First-principles data

When ordered Ta₀.₅Nb₀.₅W₅ (space group P1̄) is calculated with GGA-PBEsol, the volume is 15.9 Å^3/atom.
We ran HSE on Ca3Hf2O7 (space group I4/mmm) and found that its calculated density is 5.858 g/cm³, its average distance from each atom to its closest neighbor is 2.133 Å, its lattice parameter a is 4.078 Å, its lattice constant c is 20.09 Å and its Ca-site bond distance averaged over the first neighbor shell is 2.785 Å.
We ran GGA-PBEsol on TiV₂CN₂ (space group P3m1) (on the lattice of TiW2CN2) and found that its frequency of the lowest Γ-point optical mode (negative values denote imaginary frequencies) is 151.4 cm^-1.
We ran rVV10 on MgCd₄Se₃Te₂ (space group R3m) (remark: doubtful: it includes the strain energy of another functional's geometry) and found that its formation enthalpy is -0.59 eV atom⁻¹.
We ran GGA-PBEsol on Ti₂TaVMn (space group Fmm2) (remark: doubtful: the cell and its end members may not have kept one structure) and found that its enthalpy of mixing ΔH_mix from the I4/mmm end members Ti₂V₂Mn and Ti₂Ta₂Mn is 17.29 meV atom⁻¹.
When WRu₃Ga₂ (space group P4/mmm) is calculated with LDA, the DOS within ~0.4 eV of EF is 0.586 states/eV per atom.
We ran GGA-PBEsol on MgCdSi₂As₄ (space group I4̄) (-2.4% uniaxial strain along [110]) (remark: doubtful) and found that its static k value is 13.9.
When CaH4Se2Br2 (space group C2/m) is calculated with GGA-PBEsol, the frequency of the lowest Γ-point optical mode (negative values denote imaginary frequencies) is -221.9 cm^-1, the one-third of the trace of the high-frequency dielectric tensor is 3.453 and the long-wavelength refractive index n∞ averaged over polarisation directions is 1.858.
When La₂Ag₃Al (space group Cm) is calculated with PET-OMat-S (machine-learned potential), the bulk modulus K is 55 GPa.
When KZrF₅ (space group Immm) is calculated with r²SCAN, the lattice parameter a is 4.188 Å, the unit cell dimension b is 7.417 Å, the lattice constant c is 9.118 Å, the calculated density is 2.642 g/cm³, the average distance from each atom to its closest neighbor is 2.084 Å and the shortest Zr–X distance (X in the first shell) is 1.972 Å.
We ran r²SCAN on LaAuGa₆ (space group P4/mmm) (+1% biaxial strain in the (100) plane) and found that its calculated VBM–CBM gap is 0.00 eV.
When FeAsF6 (space group R-3) is calculated with HSE (remark: not the ground state; without LO-TO splitting), the top zone-centre optical mode is 597 cm^-1.